{"compound": "CoRuMoTi3", "space_group": "No. 99", "system": "+1% (001) biaxial strain", "method": "DFT-PBE", "strain normal to the (001) plane [%]": -0.673}
{"compound": "Co6HfGe3Si3", "space_group": "No. 187", "system": "ε = +1.5% along [11-20], all other strain components zero", "method": "MACE-MPA-0 (machine-learned potential)", "energy relative to the unstrained cell [meV/atom]": 2.731, "uniaxial stress, positive in tension [GPa]": 4.495}
{"compound": "Cd2SSe", "space_group": "No. 156", "system": "-4.5% (0001) biaxial strain", "method": "DFT-PBEsol", "volume [Å³/atom]": 25.0}
{"compound": "Sc3GaN4", "space_group": "No. 187", "method": "HSEsol", "calculated smallest direct gap [eV]": 2.248}
{"compound": "Ta2LiRbO6", "space_group": "No. 25", "method": "DFT-PBE", "formation energy [eV/atom]": -2.68}
{"compound": "ZnHgS2", "space_group": "No. 186", "system": "uniaxial [11-20] strain of +2.4%", "method": "MACE-MPA-0+D3(BJ) (machine-learned potential)", "lowest optical phonon at the zone centre (negative if imaginary) [cm⁻¹]": 26.57}
{"compound": "TaW2Mo", "space_group": "P2/m", "system": "+2.25% biaxial strain in the (001) plane", "method": "rSCAN", "density of states within about 0.2 eV of the Fermi level [states/eV per atom]": 0.387, "mean Fermi velocity [10⁵ m/s]": 7.443}
{"compound": "Al2NP", "space_group": "No. 156", "system": "+2.4% (10-10) biaxial strain", "method": "DFT-PBEsol", "remark": "without LO-TO splitting", "highest zone-center phonon frequency [cm-1]": 612}
{"compound": "Sn9Si3O16", "space_group": "No. 21", "system": "+3% biaxial strain parallel to (001), zero out-of-plane strain", "method": "DFT-r2SCAN", "calculated smallest direct gap [eV]": 2.047}
{"compound": "PtCo", "space_group": "No. 221", "system": "same cell size and shape as CoFe", "method": "DFT-PBE", "remark": "doubtful", "mean Fermi velocity [10⁵ m/s]": 2.743}
{"compound": "SbAl", "space_group": "No. 141", "system": "same cell size and shape as TiAl", "method": "DFT-PBE", "resistivity times mean free path, ρλ (in the basal plane) [10⁻¹⁶ Ω m²]": 6.071, "resistivity times mean free path, ρλ (along c) [10⁻¹⁶ Ω m²]": 4.268}
{"compound": "Ga4FeMnO8", "space_group": "No. 216", "system": "uniaxial [110] strain of -3.6%", "method": "DFT-r2SCAN", "remark": "not the ground state; doubtful", "density of states within about 0.4 eV of the Fermi level [states/eV per atom]": 0.061, "spin polarisation near the Fermi level [%]": -82.48}